Computed values

1. cubic BN, H interstitial, charge 0, spin 1/2, about C3v symmetry, nucleus: B with 4 N at 1.54 to 1.57 Å, 2.23 Å from the atom with the most spin, mean of 3 alike: DD-PBE0 on HSE06 geometries isotropic hyperfine parameter a for ¹¹B 14.6 MHz, ¹¹B anisotropic hyperfine constant b (A∥ = a + 2b) -1.00 MHz, ¹¹B nuclear quadrupole coupling eQV_zz/h -0.20 MHz, atomic spin population (Voronoi partitioning) 0.022 electrons